Simulation summary

With r²SCAN, we obtain for VBO4 (P21) (no spin) a heat of formation of -2.49 eV/atom. Calculations on hexagonal Ba3 C3 Ir1 N3 (P6<sub>3</sub>/m, #176) with r²SCAN, without spin-orbit coupling, over all directions yield a m<sub>e</sub>* of 0.64 m0. Calculations on monoclinic Ba2 Np1 O5 (C2/c, #15) (gap: own, wavelength: 248, period: 100, width: 30, height: 150) with Meep, on r²SCAN yield a wire-grid polarizer extinction ratio at 248 nm of 10.8 dB and a wire-grid polarizer transmittance at 248 nm of 67 %. With G0W0@PBEsol, we obtain for orthorhombic C1 Co3 (Pnma, #62) an inelastic lifetime τ of 2 eV electrons from PBEsol-based G0W0 of 3.2 fs, an electron inelastic mean free path at 2 eV (G0W0 on top of PBEsol) of 0.9 nm, an electron inelastic mean free path at 5 eV (G0W0 on top of PBEsol) of 0.6 nm, a τ<sub>h</sub> at 2 eV (G₀W₀, PBEsol starting point) of 2.0 fs, a PBEsol+G₀W₀ inelastic mean free path (IMFP) of 2 eV holes of 0.2 nm and a λ<sub>maj</sub>/λ<sub>min</sub> for 2 eV electrons (G0W0/PBEsol) of 2.79. Calculations on rutile IrO<sub>2</sub> with r²SCAN, intrinsic part, bands filled at 300 K yield a r2SCAN spin Hall conductivity with spin polarization parallel to the spin current of 124 ħ/e S/cm and a spin-Hall conductivity (SHC) at the r²SCAN level of -110 ħ/e S/cm. Calculations on Ti3Ni13 (P4/mmm) with PBEsol yield a V/N of 11.0 Å³/atom. With r²SCAN, we obtain for Ta4Ga2C (C2/m) a minimum eigenvalue of the electron-phonon resistivity tensor ρ<sub>e</sub>-ph at 300 K of 16.89 μΩ·cm, an electrical resistivity anisotropy ratio (max/min) of 4.84, a phonon-limited resistivity at 77 K from the Ziman formula (r2SCAN) of 4.48 μΩ·cm, a temperature coefficient of the phonon-limited resistivity at 300 K in r2SCAN of 0.367 % per K, an electron transport lifetime τ<sub>tr</sub> at 300 K (Drude model, r2SCAN) of 10.6 fs and a ħω_p (r²SCAN) of 4.16 eV. With r²SCAN, we obtain for tetragonal Co1 Ga8 Sc2 (P4/mmm, #123) a heat of formation of -0.47 eV/atom. With r²SCAN, we obtain for ZnCN2 (R-3m) a volumetric mass density of 4.13 g cm⁻³, a signed distance to the hull of all other phases (positive above) of 52 meV atom⁻¹ and a cohesive energy of 4.76 eV/atom. Calculations on orthorhombic Al1 Ge3 Ni2 (C222<sub>1</sub>, #20) with PBEsol yield a heat of formation of -0.36 eV/atom. With HSE06, we obtain for monoclinic Ag2 Hg1 S3 Se1 Si1 (Cm, #8) a net spin moment of 0.00 μ_B/atom. With HSE06, we obtain for monoclinic Cu3 O4 Ti1 (P2/m, #10) a highest zone-centre vibrational wavenumber from HSE06, excluding the LO shift of 802 1/cm, a HSE06-calculated scattering efficiency S of the strongest Raman band above 50 cm⁻¹ of 404.7 10⁻⁹ per cm and steradian, a total Raman scattering efficiency above 50 cm⁻¹ (HSE06, LO modes excluded) of 1251.6 10⁻⁹ per cm and steradian and a fraction of the total integrated Raman intensity in the strongest peak (HSE06) of 32 %.